Simulation summary

formula; space group; method; result
MgRh2Ge; I4/mmm; r²SCAN; V/N 13.9 A^3/atom
ordered KTe0.5Se1.5; Cc; r2SCAN+rVV10; "crystallographic density Dx 3.62 g/cm^3; energy of cohesion 2.90 eV atom⁻¹"
Mn3CoSb2Te2; P2/m; r2SCAN+rVV10; formation energy -0.23 eV atom⁻¹
W3Mo2F15; R-3m; r2SCAN+U; V/N 17.5 A^3/atom
RbNaCdO2; I-4m2; r²SCAN; total magnetic moment per atom 0.00 μB/atom
LiGeCl3; P213; HSE; calculated energy gap 4.49 eV
Ti5Ni2Be11; R-3m; r²SCAN; "maximum magnetic moment on an individual atom 0.76 Bohr magnetons; saturation magnetization 0.28 T; spin polarization ratio at the Fermi energy (absolute value) 25 %; ferromagnetic stabilization energy relative to the lowest competing magnetic order 80 meV per magnetic atom"
Hf2NbO5N; Pc; HSE; calculated energy gap 3.99 eV
cesium trichlorochromate(II); I4/mcm; r2SCAN+U+rVV10 fit to orders, mean field; mean-field Curie temperature from energy mapping 294 K
HfZrPd; Fmmm; GGA-PBE; total magnetic moment per atom 0.00 μB/atom
Cs2SrBr2Cl2; I4/mmm; HSEsol; "calculated min. direct gap 5.69 eV; crystallographic density Dx 3.46 g/cm^3; decomposition energy ΔEd (compound minus competing phases) 10 meV per atom"
Co2MnMoO6; R3; r2SCAN+U; "crystallographic density Dx 5.58 g/cm^3; decomposition energy ΔEd (compound minus competing phases) 53 meV per atom"